First-principles data

According to r2SCAN+U+rVV10, CuCoO3 (space group P-1) has a net spin moment of 0.00 μB per atom.
At the r2SCAN+rVV10 level, SnMoN (space group Pnma) shows a net spin moment of 0.00 μB per atom.